DFT results

Q: What does HSE06 give for a hydrogen–zirconium defect pair (H_i–Zr_Al) in wurtzite AlN in P63mc (charge -1, spin 1/2, about Cs symmetry, nucleus: Al with 4 N at 1.83 to 1.91 Å, 5.31 Å from the atom with the most spin) (remark: the sign means little, as η is near 1)?
A: The ²⁷Al nuclear quadrupole coupling constant (NQCC) is -3.73 MHz and the EFG asymmetry parameter η is 0.90.

Task: estimate the r2SCAN on HSE06 geometries result for C on O's site next to Mg on Al's site in alpha-Al2O3 in R-3c (charge -1, spin 1, about C1 symmetry, nucleus: Al with 5 O at 1.85 to 1.99 Å and 1 C at 2.07 Å, 2.07 Å from the atom with the most spin).
Answer: ²⁷Al nuclear quadrupole coupling constant (NQCC) -3.73 MHz and spin-up minus spin-down electron count in the atom's Voronoi cell 0.059 electrons